Computed values

## cubic zinc-blende AlN with 25% of the cations substituted by Mg and 25% by Hf, stress-free, one quasi-random Al24Mg12Hf12N48 cell
DFT-LDA results
remark: not checked against measurements
ΔE relative to wurtzite: -20.1 meV per formula unit

## cubic rocksalt (B1) GaN with lithium and titanium substituting 8.33% and 16.7% of the cations, respectively, stress-free, one quasi-random Ga36Ti8Li4N48 cell
DFT-LDA results
remark: the same calculation in r2SCAN+rVV10 missed its lab check
ΔE relative to wurtzite: 473.6 meV per formula unit

## rock salt AlN with Be on 12.5% of the cation sites and Sn on 12.5% of the cation sites, stress-free, one quasi-random Al36Be6Sn6N48 cell
HSE06 on r2SCAN+rVV10 geometries results
remark: the same calculation in r2SCAN+rVV10 missed its lab check
ΔE relative to wurtzite: 385.5 meV per formula unit

## zinc blende AlN with Ca on 4.17% of the cation sites and Sn on 4.17% of the cation sites, stress-free, one quasi-random Al44Ca2Sn2N48 cell
r2SCAN+rVV10 results
remark: not checked against measurements
ΔE relative to wurtzite: 61.0 meV per formula unit